First-principles data

[r2SCAN] Pt2CuSe4 (Fd-3m): mean Cu Bader volume = 16.2 Å3, mean Pt Bader volume = 17.8 Å3, mean Se Bader volume = 23.0 Å3
[HSE06] HfBiTe (R-3m): calculated electronic band gap Eg with SOC included = 0.00 eV
[HSE06] BaMn3Cr4O12 (Im-3): calculated Eg = 0.0 eV
[r2SCAN] GaNi3La4 (Pmm2): volume = 24 Å^3/atom
[r2SCAN+U+rVV10] VMnK2Br6 (P21/c): volume = 28 Å^3/atom
[r2SCAN] Bi2AgNi (P-3m1): shortest Ni–Bi bond length = 2.74 angstrom, shortest Ni–Ag bond length = 2.82 angstrom
[r2SCAN+rVV10] AuCuRb4P2 (C2/m): rubidium 4p occupation number per atom = 6.0, barycentre of the filled part of the Rb 4p band referenced to the valence band edge Ev = -12.39 eV, copper 3d occupation number per atom = 9.8, barycentre of the filled part of the Cu 3d band referenced to the valence band edge Ev = -2.15 eV, gold 5d occupation number per atom = 9.7, barycentre of the filled part of the Au 5d band referenced to the valence band edge Ev = -4.13 eV
[r2SCAN+U] PuRbBrCl3 (C2/m): magnitude of e²qQ/h at the Br site = 88.2 MHz, position of the highest-frequency peak in the bromine NQR spectrum = 47.2 MHz